| Compound | Symmetry | System | Functional | Elastic strain energy [meV/atom] | Mean in-plane normal stress in the tension-positive convention [GPa] |
|---|---|---|---|---|---|
| Cd₅S₄Se | R3m, #160 | -0.5% biaxial strain parallel to (0001) | Stillinger-Weber (force field) | 0.499 | -0.657 |